DFT results

Al$_4$Ni$_2$PtIr (C2/m, no. 12) was studied in mBEEF, where its N(E) within ~0.4 eV of E$_F$ equals 0.435 states/eV per atom.